Calculated properties

When AgLaSe2 [P-421m, no. 113] is calculated with r²SCAN+rVV10, the shear modulus is 19.4 GPa, the Young's modulus is 52.0 GPa, the Poisson ratio is 0.34, the density is 6.11 g/cm³, the hydrostatic bulk modulus is 55.0 GPa and the universal anisotropy index is 0.77. When C12H36Cl2P4W [I-42m] is calculated with r²SCAN+rVV10, the nearest neighbours (C–H) is 1.09 Å, the nearest neighbours (C–P) is 1.83 Å, the nearest neighbours (W–P) is 2.46 Å and the nearest neighbours (W–Cl) is 2.47 Å. We ran DFT (r2SCAN) on MgAg2Rb3F9 [P-3m1, no. 164] and found that its hole mass (in the ab plane) is 1.5 m_e and its hole mass (along c) is 4.3 m_e. When NiMg2Ca [Cmcm, no. 63] is calculated with DFT (r2SCAN), the electrons per atom (filled shells, Ni 3d) is 9.2 and the band centre from the Fermi level (filled shells, Ni 3d) is -1.40 eV.